We ran HSE06 on the (Mg$_\text{Ga}$ + Mn$_\text{Ga}$) complex in wurtzite gallium(III) nitride in P6$_{3}$mc (charge -1, spin 2, about Cs symmetry, nucleus: Ga with 4 N at 1.93 to 1.95 Å, 3.18 Å from the atom with the most spin, mean of 2 alike) and found that its quadrupole coupling eQVzz/h of ⁶⁹Ga is -4.15 MHz, its field-gradient asymmetry η is 0.30, its net spin on the atom (in its Voronoi cell) is 0.009 electrons, its net s spin on the atom (in its PAW sphere) is 0.003 electrons, its net p spin on the atom (in its PAW sphere) is 0.004 electrons and its net d spin on the atom (in its PAW sphere) is 0.002 electrons. We ran r2SCAN on HSE06 geometries on W$_\text{Ga}$ in β-gallium(III) oxide (charge 0, spin 3/2, on the Ga site with 6 O at a mean 2.00 Å, about Cs symmetry, nucleus: Ga with 4 O at 1.83 to 1.87 Å, 3.33 Å from the atom with the most spin) and found that its quadrupole coupling eQVzz/h of ⁶⁹Ga is 18.5 MHz and its net spin on the atom (in its Voronoi cell) is 0.006 electrons.